formula; system; method; remark; result
W(110) (clean surface); "MoCl5 adsorbed on a full inhibitor layer of octylphosphonic acid (bound by OctPO3H2 → PC8H18O3* + ½ H2; 5.4 per nm²), less one molecule per cell,, 1.48 nm² supercell"; transition-state theory on optB88-vdW//r²SCAN+rVV10; "not checked against measurements; the adsorbed precursor is ionized, so this holds only at about one per cell; the reference layer relaxed to a lower form; with estimated vibrations"; "Arrhenius Ea for molecular desorption at 400 °C 1.48 eV; common logarithm of k_des in s⁻¹ for the molecularly adsorbed species leaving intact at 250 °C 2.6; common logarithm of k_des in s⁻¹ for the molecularly adsorbed species leaving intact at 400 °C 5.8; common logarithm of k_des in s⁻¹ for the molecularly adsorbed species leaving intact at 550 °C 7.8"
amorphous SiO₂ with 4.1 OH/nm²; "RuO4 adsorbed on a full inhibitor layer of (dimethylamino)dimethyl(octyl)silane (bound by SiMe2(nOct)(NMe2) + H* → SiC10H23* + C2H7N; 2.8 per nm²), less one molecule per cell,, 1.45 nm² supercell"; transition-state theory on HSE06-D3(BJ)//r²SCAN+rVV10; "not checked against measurements; a better pose may have been missed; one patch of a glass that a learned potential made; the reference layer relaxed to a lower form; the slab has a lower form; with estimated vibrations"; "Arrhenius Ea for molecular desorption at 250 °C 0.37 eV; common logarithm of k_des in s⁻¹ for the molecularly adsorbed species leaving intact at 150 °C 10.9; common logarithm of k_des in s⁻¹ for the molecularly adsorbed species leaving intact at 250 °C 11.8; common logarithm of k_des in s⁻¹ for the molecularly adsorbed species leaving intact at 350 °C 12.4"
amorphous HfO₂ with 6.7 OH/nm²; "HfCl4 adsorbed on a full inhibitor layer of dichlorodimethylsilane (bound by SiMe2Cl2 + H* → SiC2H6Cl* + HCl; 3.3 per nm²), less one molecule per cell,, 1.19 nm² supercell"; transition-state theory on r²SCAN+rVV10; "not checked against measurements; one patch of a glass that a learned potential made; with estimated vibrations"; "Arrhenius Ea for molecular desorption at 250 °C 1.19 eV; log10 of the prefactor of molecular desorption in s⁻¹ at 250 °C 17.9; common logarithm of k_des in s⁻¹ for the molecularly adsorbed species leaving intact at 150 °C 3.6; common logarithm of k_des in s⁻¹ for the molecularly adsorbed species leaving intact at 250 °C 6.4; common logarithm of k_des in s⁻¹ for the molecularly adsorbed species leaving intact at 350 °C 8.2"
bare a-Al₂O₃; "bis(ethylcyclopentadienyl)ruthenium adsorbed on a full inhibitor layer of aniline (bound by aniline → C6H6N* + H*; 2.7 per nm²), less one molecule per cell,, 1.11 nm² supercell"; transition-state theory on rev-vdW-DF2//r²SCAN+rVV10; "not checked against measurements; crowded by its periodic images; one patch of a glass that a learned potential made; with estimated vibrations"; "Arrhenius Ea for molecular desorption at 250 °C 1.05 eV; common logarithm of k_des in s⁻¹ for the molecularly adsorbed species leaving intact at 150 °C 5.7; common logarithm of k_des in s⁻¹ for the molecularly adsorbed species leaving intact at 250 °C 8.1; common logarithm of k_des in s⁻¹ for the molecularly adsorbed species leaving intact at 350 °C 9.7"
Ru(0001) (clean surface); "bis(ethylcyclopentadienyl)ruthenium adsorbed on a full inhibitor layer of FC6H4NH2 (bound by FC6H4NH2 → C6H5NF* + ½ H2; 2.5 per nm²), 1.57 nm² supercell"; transition-state theory on r²SCAN+rVV10; "not checked against measurements; with estimated vibrations"; "Arrhenius Ea for molecular desorption at 250 °C 0.77 eV; log10 of the prefactor of molecular desorption in s⁻¹ at 250 °C 18.2; common logarithm of k_des in s⁻¹ for the molecularly adsorbed species leaving intact at 150 °C 9.0; common logarithm of k_des in s⁻¹ for the molecularly adsorbed species leaving intact at 250 °C 10.8; common logarithm of k_des in s⁻¹ for the molecularly adsorbed species leaving intact at 350 °C 12.0"
hydroxylated (0001) surface of wurtzite ZnO with 5.6 bridging OH groups per nm²; "HfCl4 adsorbed on a full inhibitor layer of butanethiol (bound by BuSH + OH* → C4H9S* + H2O; 5.5 per nm²), less one molecule per cell,, 1.44 nm² supercell"; transition-state theory on optB88-vdW//r²SCAN+rVV10; "not checked against measurements; the polar slab has an unscreened field; with estimated vibrations"; "Arrhenius Ea for molecular desorption at 250 °C 0.60 eV; common logarithm of k_des in s⁻¹ for the molecularly adsorbed species leaving intact at 150 °C 10.8; common logarithm of k_des in s⁻¹ for the molecularly adsorbed species leaving intact at 250 °C 12.2; common logarithm of k_des in s⁻¹ for the molecularly adsorbed species leaving intact at 350 °C 13.1"
clean TiN(100); tris(acetylacetonato)iridium adsorbed, 1.78 nm² supercell; transition-state theory on rev-vdW-DF2//r²SCAN+rVV10; "not checked against measurements; the adsorbed molecule has a nearly broken bond"; "Arrhenius Ea for molecular desorption at 250 °C 3.09 eV; common logarithm of k_des in s⁻¹ for the molecularly adsorbed species leaving intact at 150 °C -14.9; common logarithm of k_des in s⁻¹ for the molecularly adsorbed species leaving intact at 250 °C -7.8; common logarithm of k_des in s⁻¹ for the molecularly adsorbed species leaving intact at 350 °C -3.1; common logarithm of k_des in s⁻¹ for the molecularly adsorbed species leaving intact at 450 °C 0.3"
bare Cu(111); "tricarbonyl(trimethylenemethane)ruthenium adsorbed on a full inhibitor layer of 1,3-diisopropylimidazol-2-ylidene (bound by IiPr → IiPr*; 1.3 per nm²), less one molecule per cell,, 1.48 nm² cell"; transition-state theory on r²SCAN+rVV10; "not checked against measurements; with estimated vibrations"; "Arrhenius Ea for molecular desorption at 250 °C 1.13 eV; log10 of the prefactor of molecular desorption in s⁻¹ at 250 °C 18.1; common logarithm of k_des in s⁻¹ for the molecularly adsorbed species leaving intact at 150 °C 4.6; common logarithm of k_des in s⁻¹ for the molecularly adsorbed species leaving intact at 250 °C 7.2; common logarithm of k_des in s⁻¹ for the molecularly adsorbed species leaving intact at 350 °C 8.9"